PBEsol gives MnCdSe2 (R-3m) (+1.2% biaxial strain in the (0001) plane) a N(E) within ~0.4 eV of EF of 0.178 states/eV per atom, a largest on-site spin moment of 4.206 Bohr magnetons, a strain-induced change in total energy of 1.624 meV/atom and a mean in-plane stress (negative in compression) of 1.182 GPa.